bare Ru(0001) versus amorphous TiO2 with 4.1 OH per nm², initial uptake of bis(2,4-dimethylpentadienyl)ruthenium with no inhibitor, precursor at 10 Pa by transition-state theory on rev-vdW-DF2//r2SCAN+rVV10 (no better than guessing on published processes) (remark: this method missed its lab check on sticking probabilities; first steps on ideal surfaces, not a film's selectivity; one patch of a glass that a learned potential made; this approach missed its lab check on selectivity; uptake on Ru(0001) may be too high; uptake on TiO2 may be too high) => log10 of the uptake rate ratio of Ru(0001) to TiO₂ at 150 °C 2.6, log10 of the uptake rate ratio of Ru(0001) to TiO₂ at 250 °C 2.8, log10 of the uptake rate ratio of Ru(0001) to TiO₂ at 350 °C 3.3